DFT results

Compound  Symmetry  Method  Volume per atom [Å^3/atom]
cubic rubidium magnesium fluoride  -  r2SCAN+rVV10  13.2
Ni2Sr  P4/nmm, #129  PBE  20.9